{"compound": "K4Na2Al2AsP3", "space_group": "Cm", "method": "PBE", "V/N [Å³ per atom]": 26.3}
{"compound": "MgZnO2", "space_group": "Pmmn", "system": "sodium-on-magnesium substitution (Na_Mg) (site 2 of 2), with 12.5% sodium", "method": "LDA", "remark": "doubtful: the moment doesn't fit the electron count, so bands are partly filled on this k-mesh", "cell spin magnetic moment [Bohr magnetons]": 0.875, "largest local spin magnetic moment μ_spin [Bohr magnetons]": 0.080}